PO + F channel of gas-phase POF dissociation by CCSD(T)//ωB97X-D3(BJ) (remark: not checked against measurements) => 0 K bond dissociation energy 5.59 eV
AlH2(OH2) + H channel of gas-phase AlH3(OH2) dissociation by ωB97M-V//ωB97X-D3(BJ) (remark: not checked against measurements) => 0 K bond dissociation energy 3.80 eV